ωB97M-V/SMD//B3LYP-D4 run on the intermediate in the aqueous cleavage of the In-P bond of In(OH)2(H2O)-PH2 (a cluster model of InP) by acid hydrolysis with H3O⁺, 6 further explicit waters, etchant at 1 mol/L, hydrolysis; at this point: with the bond whole and no new group other than water on the metal finished: In-P Wiberg bond order (bond to the leaving group) = 0.48, IAO partial charge of the central In = 1.47 e, leaving P atom charge (IAO) = 0.21 e